compound; space group; system; theory; remark; result
rock-salt tantalum(IV) carbide; -; -; LDA; -; "density of states within about 0.2 eV of the Fermi energy 0.311 states/eV per atom; average vF 9.654 10⁵ m/s"
L10 NiCu; P4/mmm; (110) slab, 10.5 Å thick; r²SCAN; -; density of states within about 0.2 eV of the Fermi energy 1.323 states/eV per atom
MnP-type platinum monogermanide; Pnma; (001) slab, 9.3 Å thick; LDA; -; density of states within about 0.2 eV of the Fermi energy 0.484 states/eV per atom
Nb5S8; C2/m; sheet, 1L nanosheet; PBE+D3(BJ); doubtful; density of states within about 0.2 eV of the Fermi energy 0.345 states/eV per atom
ordered Si1.5Ge0.5C; I-4m2; (100) slab, 9.8 Å thick; revPBE+D3(BJ); -; density of states within about 0.2 eV of the Fermi energy 0.124 states/eV per atom
C40 niobium disilicide; -; (0001) slab, 11.0 Å thick; GGA-PBEsol; -; density of states within about 0.2 eV of the Fermi energy 0.752 states/eV per atom
Lu2Pd2Pb; P4/mbm; (100) slab, 7.7 Å thick; r²SCAN; -; density of states within about 0.2 eV of the Fermi energy 0.551 states/eV per atom
CsCl-type YCu; -; (110) slab, 4.8 Å thick; GGA-PBE; -; density of states within about 0.2 eV of the Fermi energy 1.154 states/eV per atom
PtCuAl3; P3m1; (11-20) slab, 6.3 Å thick; GGA-PBE; -; density of states within about 0.2 eV of the Fermi energy 0.331 states/eV per atom
Ni2Cu3; Immm; (001) surface, 12.7 Å film; GGA-PBE; -; "density of states within about 0.2 eV of the Fermi energy 1.041 states/eV per atom; maximum local spin moment 0.346 Bohr magnetons"
SrCo2As2; I4/mmm; (101) surface, 7.4 Å film; GGA-PBEsol; -; "density of states within about 0.2 eV of the Fermi energy 0.569 states/eV per atom; maximum local spin moment 0.000 Bohr magnetons"
TaW; Cmmm; (100) slab, 8.1 Å thick; GGA-PBE; -; density of states within about 0.2 eV of the Fermi energy 1.037 states/eV per atom
hexagonal close-packed elemental lead; -; (0001) slab, 11.7 Å thick; GGA-PBE; -; density of states within about 0.2 eV of the Fermi energy 0.604 states/eV per atom
Ti2HfCN2; Imm2; -; optB86b-vdW; -; density of states within about 0.2 eV of the Fermi energy 0.368 states/eV per atom
elemental iron; Fm-3m; -; r²SCAN; doubtful; "density of states within about 0.2 eV of the Fermi energy 1.541 states/eV per atom; average vF 3.878 10⁵ m/s"
ordered TiGa0.5Al0.5; Pmmm; (110) slab, 4.6 Å thick; LDA; -; density of states within about 0.2 eV of the Fermi energy 1.679 states/eV per atom